Computed values

Formula  Symmetry  Functional  Result
Mg2Rh5GaB2  P4/mbm, tetragonal  DFT (r2SCAN)  colour CIELAB (L*) 74; colour CIELAB (a*) 0.00; colour CIELAB (b*) 2; colour CIELAB (C*) 2
Ca4FeAl5Si6O24(OH)2  Pm, monoclinic  r²SCAN+U  field gradient Vzz (Fe) -9.90 ×10²¹ V/m²; field gradient's asymmetry (Fe) 0.36